Calculated properties

Calculations on TiCoCuAl (#47) with EAM (force field) (remark: doubtful: it relaxed to a cell whose proportions differ from the given one's by over 8%) yield a lowest zone-centre optic mode frequency (negative when imaginary) of -68.23 cm^-1.
With GGA-PBEsol, we obtain for PtAg3 (#221) a ΔHf of 0.01 eV atom⁻¹.